First-principles data

LiIrF$_{5}$ (C2/c, no. 15) by r2SCAN (remark: Some of its fitted couplings may be false, so none of these values can be relied on) -> site-averaged Ir spin moment (incl. induced contributions) 1 μ_B